| Formula | Space group | Functional | Remark | Result |
|---|---|---|---|---|
| AgPdO2 | P2/m | r2SCAN+SOC | The undoped crystal's own electrons and holes change the coefficient by 10 μV/K or more up to 10¹⁸ per cm³ at 300 K, up to 10²⁰ at 600 K and up to 10²¹ at 900 K, and the second set's often at heavier doping and lower temperature too. Those values, of which some even have their sign reversed, hang on the gap, and on giving electrons and holes the same relaxation time. r2SCAN usually makes a gap too narrow. HSE06 gives these bands a gap of 1.23 eV | Seebeck coefficient α at 300 K without doping -186 μV/K; Seebeck coefficient α at 600 K without doping -124 μV/K; Seebeck coefficient α at 900 K without doping -115 μV/K |
| 2H-MoSe2 | P63/mmc | HSE06+SOC | - | thermoelectric power of the undoped crystal parallel to the a axis at 900 K -84 μV/K; intrinsic S$_{cc}$(900 K) -277 μV/K |
| monoclinic Au$_{3}$P$_{11}$ | Cm | HSE06+SOC | - | Seebeck coefficient α at 600 K without doping 221 μV/K; Seebeck coefficient α at 900 K without doping 168 μV/K |
| AsSe2 | C2/m | r2SCAN+SOC | The undoped crystal's own electrons and holes change the coefficient by 10 μV/K or more up to 10¹⁹ per cm³ at 900 K, and the second set's often at heavier doping and lower temperature too. Those values hang on the gap, and on giving electrons and holes the same relaxation time. r2SCAN usually makes a gap too narrow. HSE06 gives these bands a gap of 1.08 eV | Seebeck coefficient along the most conductive principal axis at 600 K without doping -18 μV/K; Seebeck coefficient along the most conductive principal axis at 900 K without doping 19 μV/K; 600 K undoped thermopower along the axis of second-highest σ -187 μV/K; 900 K undoped thermopower along the axis of second-highest σ -68 μV/K; Seebeck coefficient α without doping (third most conductive axis, T = 600 K) -411 μV/K; Seebeck coefficient α without doping (third most conductive axis, T = 900 K) -320 μV/K |
| TlI-type SnS | - | HSE06+SOC | - | thermoelectric power of the undoped crystal parallel to the a axis at 300 K 696 μV/K; thermoelectric power of the undoped crystal parallel to the a axis at 600 K 389 μV/K; thermoelectric power of the undoped crystal parallel to the a axis at 900 K 269 μV/K; b-axis Seebeck coefficient α$_{b}$ (undoped, T = 300 K) -843 μV/K; b-axis Seebeck coefficient α$_{b}$ (undoped, T = 600 K) -526 μV/K; b-axis Seebeck coefficient α$_{b}$ (undoped, T = 900 K) -417 μV/K |
| orthorhombic CuNa$_{2}$As | Cmcm | HSE06+SOC | - | Seebeck coefficient α at 600 K without doping -436 μV/K; Seebeck coefficient α at 900 K without doping -349 μV/K |
| trigonal Bi$_{2}$SmLi$_{3}$ | P$\bar{3}$m1 | hybrid DFT (HSE06) | - | thermoelectric power of the undoped crystal parallel to the a axis at 300 K -146 μV/K; thermoelectric power of the undoped crystal parallel to the a axis at 600 K -136 μV/K; thermoelectric power of the undoped crystal parallel to the a axis at 900 K -117 μV/K; intrinsic S$_{cc}$(300 K) 94 μV/K; intrinsic S$_{cc}$(600 K) 100 μV/K; intrinsic S$_{cc}$(900 K) 101 μV/K |
| orthorhombic AgYBaSe$_{2}$S | Cmcm | r2SCAN+SOC | - | thermoelectric power of the undoped crystal parallel to the a axis at 900 K -328 μV/K; b-axis Seebeck coefficient α$_{b}$ (undoped, T = 900 K) -70 μV/K; intrinsic S$_{cc}$(900 K) -133 μV/K |
| Er₂NiAs₂ | P6₃/mmc | r2SCAN+SOC | The undoped crystal's own electrons and holes change the coefficient by 10 μV/K or more up to 10²¹ per cm³ at 300 K, up to 10²¹ at 600 K and up to 10²¹ at 900 K, and the second set's often at heavier doping and lower temperature too. Those values, of which some even have their sign reversed, hang on the overlap, and on giving electrons and holes the same relaxation time. r2SCAN can close a real gap. In the DFT code and without spin-orbit coupling, HSE06 gives these bands no gap | thermoelectric power of the undoped crystal parallel to the a axis at 300 K -9 μV/K; thermoelectric power of the undoped crystal parallel to the a axis at 600 K -16 μV/K; thermoelectric power of the undoped crystal parallel to the a axis at 900 K -19 μV/K; intrinsic S$_{cc}$(300 K) -13 μV/K; intrinsic S$_{cc}$(600 K) -31 μV/K; intrinsic S$_{cc}$(900 K) -51 μV/K |
| cubic BiNiDy | F$\bar{4}$3m | hybrid DFT (HSE06) | - | Seebeck coefficient α at 300 K without doping 161 μV/K; Seebeck coefficient α at 600 K without doping 69 μV/K; Seebeck coefficient α at 900 K without doping 37 μV/K |
| monoclinic ScAuSrTe$_{3}$ | P2$_{1}$/m | r2SCAN+SOC | The undoped crystal's own electrons and holes change the coefficient by 10 μV/K or more up to 10¹⁹ per cm³ at 600 K and up to 10¹⁹ at 900 K, and the second set's often at heavier doping and lower temperature too. Those values hang on the gap, and on giving electrons and holes the same relaxation time. r2SCAN usually makes a gap too narrow. HSE06 gives these bands a gap of 0.57 eV | Seebeck coefficient α without doping (third most conductive axis, T = 300 K) 118 μV/K; Seebeck coefficient α without doping (third most conductive axis, T = 600 K) 63 μV/K; Seebeck coefficient α without doping (third most conductive axis, T = 900 K) 42 μV/K |
| tetragonal BeCu$_{2}$SiTe$_{4}$ | I$\bar{4}$2m | HSE06+SOC | - | thermoelectric power of the undoped crystal parallel to the a axis at 300 K -168 μV/K; thermoelectric power of the undoped crystal parallel to the a axis at 600 K -157 μV/K; thermoelectric power of the undoped crystal parallel to the a axis at 900 K -111 μV/K; intrinsic S$_{cc}$(300 K) 34 μV/K; intrinsic S$_{cc}$(600 K) 85 μV/K; intrinsic S$_{cc}$(900 K) 151 μV/K |
| orthorhombic TlAu$_{3}$Rb$_{2}$ | Pmma | HSE06+SOC | - | Seebeck coefficient α at 300 K without doping -4 μV/K; Seebeck coefficient α at 600 K without doping -7 μV/K; Seebeck coefficient α at 900 K without doping -14 μV/K |
| GaAlO2 | R-3m | HSE06+SOC | - | thermoelectric power of the undoped crystal parallel to the a axis at 300 K 202 μV/K; thermoelectric power of the undoped crystal parallel to the a axis at 600 K 108 μV/K; thermoelectric power of the undoped crystal parallel to the a axis at 900 K 65 μV/K; intrinsic S$_{cc}$(300 K) -132 μV/K; intrinsic S$_{cc}$(600 K) -225 μV/K; intrinsic S$_{cc}$(900 K) -251 μV/K |
| antifluorite PtK$_{2}$Br$_{6}$ | - | r2SCAN+SOC | The undoped crystal's own electrons and holes change the coefficient by 10 μV/K or more up to 10¹⁸ per cm³ at 900 K, and the second set's often at heavier doping and lower temperature too. Those values hang on the gap, and on giving electrons and holes the same relaxation time. r2SCAN usually makes a gap too narrow. HSE06 gives these bands a gap of 1.94 eV | Seebeck coefficient α at 600 K without doping -630 μV/K; Seebeck coefficient α at 900 K without doping -469 μV/K |
| half-Heusler NiTbSb | - | r2SCAN+SOC | The undoped crystal's own electrons and holes change the coefficient by 10 μV/K or more up to 10¹⁹ per cm³ at 600 K and up to 10²⁰ at 900 K, and the second set's often at heavier doping and lower temperature too. Those values hang on the gap, and on giving electrons and holes the same relaxation time. In the DFT code and without spin-orbit coupling, HSE06 gives these bands a gap of 0.47 eV | Seebeck coefficient α at 300 K without doping 143 μV/K; Seebeck coefficient α at 600 K without doping 58 μV/K; Seebeck coefficient α at 900 K without doping 22 μV/K |